{"compound": "Co2Au2O5", "space_group": "P-1", "method": "r²SCAN+U", "average volume per atom [Å³ per atom]": 12.1}
{"compound": "Sr₂VO₄F", "space_group": "Pna2₁", "method": "DFT-r2SCAN", "average volume per atom [Å³ per atom]": 15.6}
{"compound": "YAl₃Se₆", "space_group": "C2/c", "method": "r²SCAN+rVV10", "average volume per atom [Å³ per atom]": 25.1}
{"compound": "RuN2O7", "space_group": "P2/m", "system": "no spin", "method": "r²SCAN+rVV10", "average volume per atom [Å³ per atom]": 14.4}